Simulation summary

Calculations on Zr9Ta7N24 [No. 148] with r2SCAN yield a formation energy per atom of -1.5 eV/atom.